Calculated properties

According to HSE06-D3(BJ)//r2SCAN+rVV10, the etch step (*O)3SnF + HF(g) + H2O(g) → (*O)2SnF2···*OH + H2O(g) (HF adding across the Sn-O back bond, with H2O as the proton's relay; Sn in place of the reacting Si atom) on single-silanol-terminated (101) surface of α-cristobalite SiO2 with a hydroxyl density of 4.9 nm⁻² (cell area 1.63 nm²) has a theoretical thin-slab energy gap before the reaction step, taking surface states into account of 6.21 eV, a highest occupied level of the slab relative to the vacuum level before reaction of -9.18 eV, a vacuum-referenced lowest unoccupied eigenvalue of the slab prior to the step of -2.97 eV, a theoretical post-step slab gap (thin slab, incl. surface states, free of gaseous products) of 6.08 eV, a position of the slab's highest occupied electronic level after the step and loss of any gaseous product (vacuum level set to zero) of -9.28 eV and a lowest unoccupied energy level of the slab relative to vacuum after the reaction step and removal of any gaseous product of -3.20 eV.
According to GGA-PBEsol, a rutile TiO2 supercell (8 formula units) containing 1 oxygen vacancy and 2 Al substituting for Ti (+2% biaxially strained (100) film, most stable arrangement identified, space group P1, axes as in ideal rutile, single-domain state at constant strain and 0 K) (remark: the same calculation in r2SCAN+rVV10 missed its lab check; the cell is polar, so this may be a frozen ferroelectric's response; undoped rutile TiO2 comes out much too soft) has a through-thickness large-signal dielectric constant κ for a ±1 MV/cm field swing of 28.6, an induced OOP polarization at 1 MV/cm (dielectrically stiffer sense) of 2.41 μC/cm² and a capacitive energy density at 1 MV/cm (E ⊥ film plane, stiffer bias direction) of 1.20 J/cm³.
At the r2SCAN with HSE06 band edges level, Sb replacing Ga (SbGa) in zinc-blende gallium phosphide (at the chemical-potential limit giving the lowest formation energy, Δμ(Sb) = 0 eV, Δμ(Ga) = -1.05 eV (elemental references)) (remark: the defect may not keep this charge in a larger cell; not checked against measurements) shows a ΔEf(q = -3) with the Fermi energy at the VBM of 9.59 eV.
According to LAK on r2SCAN geometries, a Zn atom (bonded to 5 O at 1.94 to 2.18 Å) in a-In–Ga–Zn–O with cation ratio In:Ga:Zn = 2:2:1 (quenched sample no. 2, free of defects) (remark: such values missed their lab check; a learned potential made the glass) has an electric quadrupole interaction constant C_Q(⁶⁷Zn) of 13.4 MHz.
According to harmonic transition-state theory on RPBE//rev-vdW-DF2, the reaction Ti(CH3CH(CH3)O)4* → Ti(CH3CH(CH3)O)3(CH3C(CH3)O)* + H* on Al-terminated Al3Ti(110) precovered with 5.9 CH3 per nm² (supercell area of 1.87 nm²) (remark: an adsorbed state may be short-lived; the barrier may be too low, as DFT didn't follow the whole path; may be too fast, as any rise to the separated fragments isn't counted; the reactant is unbound in this method, so this means little) has a log10 of the forward rate constant in s⁻¹ at 200 °C of -53.4, a log10 of the forward rate constant in s⁻¹ at 300 °C of -42.8 and a log10 of the forward rate constant in s⁻¹ at 400 °C of -35.4.
According to r²SCAN, a Ga atom (bonded to 4 O; 1.85 Å from the defect) at an O vacancy (charge +2; the missing O was bonded to 1 In and 2 Ga; nearest metals Ga at 1.8 Å, In at 2.3 Å, Ga at 2.7 Å, Ga at 2.8 Å and In at 3.2 Å) in a-InGaO (In:Ga = 1:1) (remark: not checked against measurements; a learned potential made the glass; includes a lasting rearrangement of the glass; without the cell's charged background, about 0.2 eV higher per unit of positive charge; with the core hole its sign may differ) has an initial-state Ga 1s core-level shift (CLS) from the mean Ga binding energy in the defect-free film of -0.30 eV and an initial-state ΔBE(Ga 1s) vs. the same atom without the defect of -0.03 eV.
At the r2SCAN-D4/SMD//B3LYP-D4 with no outer waters level, the aqueous conversion of [In(C2H7NO)2(H2O)2]³⁺ (distorted octahedral, singlet, ligand bound by 2 alcohol OH and 2 amine N, protonated at coordinated alcohol O ×2) to [In(C2H7NO)(C2H8NO)(OH)(H2O)3]³⁺ (octahedral, singlet, ligand bound by 1 alcohol OH and 1 amine N, protonated at alcohol O, amine N and coordinated alcohol O) (balanced by liquid water; ligand, in any protonation state: ethanolamine) (remark: not checked against measurements) shows a change in standard Gibbs free energy at 25 °C of 12.4 kJ mol⁻¹.
At the r2SCAN-D4//ωB97X-D3(BJ) level, the gas-phase dissociative ionization e⁻ + OsF2 → OsF⁺ + F + 2 e⁻ (remark: not checked against measurements) shows a thermochemical onset at 0 K of 14.22 eV.
At the r2SCAN-D4//PBE0-D3(BJ) level, the gas-phase reaction SeH(NH2) → SeH + NH2 (remark: not checked against measurements) shows a bond dissociation enthalpy, ΔH_298 of 221.7 kJ mol⁻¹.
At the DFT-LDA level, perovskite CdZrO3 (stress-free, space group R3c, pseudocubic axes a ≤ b ≤ c, single domain at 0 K and fixed strain) (remark: not checked against measurements) shows a smallest principal component of the static permittivity tensor of 23.6, a middle eigenvalue of the static dielectric tensor of 24.5 and a highest principal value of the static permittivity tensor of 30.9.
At the ωB97M-V//ωB97X-D3(BJ) level, SiH3⁻ loss from Bi(SiH3)2⁻ to form Bi(SiH3) in the gas phase (remark: not checked against measurements) shows an energy of dissociation at 0 K of 2.50 eV.
According to scalar-relativistic LDA, the Ne + W system (two neutral atoms in free space) (state: lowest found, energy reference: free atoms) (remark: not checked against measurements) has an interaction energy ΔE_int at 0.25 Å of 7061.4 eV, an interaction energy ΔE_int at 0.3 Å of 4533.6 eV, an interaction energy ΔE_int at 0.35 Å of 3006.4 eV, an interaction energy ΔE_int at 0.4 Å of 2074.2 eV, an interaction energy ΔE_int at 0.45 Å of 1477.1 eV and an interaction energy ΔE_int at 0.5 Å of 1073.0 eV.